A Ga atom (bonded to 4 O; to 5 O without the defect; 3.31 Å from the defect) at an O vacancy with one H 2.3 Å away (charge -1; as H on metal; the missing O was bonded to 1 In and 3 Ga; the metals nearest to the vacant site are Ga at 1.6 Å, Ga at 1.7 Å, Ga at 2.3 Å, In at 2.7 Å and Ga at 3.3 Å) in amorphous In-Ga-O with In:Ga = 1:2 was studied in LAK on r2SCAN geometries (remark: such values missed their lab check; a learned potential made the glass; metals trap two of the electrons, and in HSE06 such forms are almost never as stable as charge +1), where its ⁷¹Ga C_Q equals -14.3 MHz. Within r2SCAN with semicore states, a Ga atom (bonded to 5 O at 1.85 to 2.00 Å) in amorphous In-Ga oxide (In:Ga = 1:5) (defect-free, quenched sample 8) (remark: such values missed their lab check; a learned potential made the glass) is found to have a ⁷¹Ga C_Q of 13.9 MHz.